First-principles data

Calculations on S vacancy in Ag2CdSnSeS3 (Cm) (site 4b at 0.37 0.26 0.24) with r2SCAN+rVV10 with HSE06 band edges (remark: further charges may be stable) yield an emission linewidth at 300 K for hole capture by the +1 charge state of 0.25 eV. With r2SCAN with HSE06 band edges, we obtain for the point defect Al_Ti in Ag2 F6 Ti1 (P42/mnm) (remark: further charges may be stable) a photoluminescence linewidth at 300 K for recombination of a conduction-band electron with the defect in charge state 0 of 0.64 eV. With r2SCAN with HSE06 band edges, we obtain for the point defect F_O in Co1 O6 Sr2 Ta1 (Fm-3m) an emission linewidth at 300 K for hole capture by the 0 charge state of 0.61 eV. With r2SCAN with HSE06 band edges, we obtain for Si vacancy in BaSi6N8 (Imm2) (site 4d at 0 0.37 0.48) a photoluminescence linewidth at 300 K for recombination of a conduction-band electron with the defect in charge state -1 of 0.63 eV. Calculations on the point defect Be_Y in cubic Y2O3 (8a (0, 0, 0)) with DD-RSH-CAM yield a photoluminescence linewidth at 300 K for recombination of a conduction-band electron with the defect in charge state 0 of 0.73 eV. Calculations on the point defect C_N in ordered ZnGe0.5Si0.5N2 (I-4) with r2SCAN with HSE06 band edges yield a photoluminescence linewidth at 300 K for recombination of a conduction-band electron with the defect in charge state 0 of 0.49 eV. With r2SCAN with HSE06 band edges, we obtain for the point defect V_Se in ordered AgGaSe0.5S1.5 (C2) an emission linewidth at 300 K for hole capture by the -1 charge state of 0.27 eV. With r2SCAN with HSE06 band edges, we obtain for the point defect Sn_Ga in Ga2 S3 (Imm2) an emission linewidth at 300 K for hole capture by the 0 charge state of 0.52 eV. Calculations on the point defect Cl_O in calcio-olivine (Ca2SiO4) (8d site (0.16, 0.56, 0.3)) with r2SCAN with HSE06 band edges yield an emission linewidth at 300 K for hole capture by the -1 charge state of 0.79 eV. With r2SCAN with HSE06 band edges, we obtain for the point defect Cl_O in O4 P1 Tb1 (I41/amd) an emission linewidth at 300 K for hole capture by the -1 charge state of 0.91 eV. With r2SCAN with HSE06 band edges, we obtain for Ce on Zn's site in Zn2SeS (P-4m2) an emission linewidth at 300 K for hole capture by the 0 charge state of 0.28 eV. Calculations on the point defect Ge_N in orthorhombic MgGeN2 (4a (0.1, 0.14, 0.41)) with r2SCAN with HSE06 band edges (remark: further charges may be stable) yield an emission linewidth at 300 K for hole capture by the -1 charge state of 0.47 eV.